Compound; Case; Functional; Si-Sb Wiberg bond order (bond to the leaving group); Intrinsic atomic orbital charge on the central Si [e]; Intrinsic atomic orbital charge on the leaving Sb [e]
third transition state in the aqueous oxidation of the Si-Sb bond of SiH2(OH)-SbH2 (a cluster model of antimony-doped silicon) by H2O2 with NH3; "3 further explicit waters, etchant at 1 mol/L, its parts already together, multistep oxidation; at this point: Sb-O forms, O-O breaks and H transfer"; ωB97M-V/SMD//B3LYP-D4; 0.23; 1.29; -0.50